[PBEsol on HSE06 geometries] α-quartz SiO2 in P3221, B at an interstitial site (B(i)), charge +2, spin 1/2, about C1 symmetry, nucleus: O with 1 B at 1.54 Å and 2 Si at 1.71 to 1.76 Å, 1.54 Å from the atom with the most spin (remark: this charge is never the stable one): a_iso(¹⁷O) = -32.9 MHz, A_dip(¹⁷O) (A∥ = A_iso + 2A_dip) = -5.68 MHz, e²qQ/h for ¹⁷O = 6.13 MHz, atomic spin population (Voronoi partitioning) = 0.040 electrons
[DD-PBE0 on HSE06 geometries] ferroelectric orthorhombic HfO2, interstitial O (O(i)), charge -1, spin 1/2, about C1 symmetry, nucleus: O with 3 Hf at 2.01 to 2.22 Å, 3.93 Å from the atom with the most spin (remark: this charge is never the stable one; the electron may be partly the host's own): a_iso(¹⁷O) = -2.12 MHz, A_dip(¹⁷O) (A∥ = A_iso + 2A_dip) = -3.33 MHz, e²qQ/h for ¹⁷O = 2.02 MHz, atomic spin population (Voronoi partitioning) = 0.017 electrons